* AlSc2In3N6 (space group P3m1): GGA-PBEsol formation energy -0.75 eV/atom
* AgGa2Ti2Zn (space group P-6m2, No. 187), under 12 GPa: DFT-LDA density of states within about 0.2 eV of the Fermi level 0.637 states/eV per atom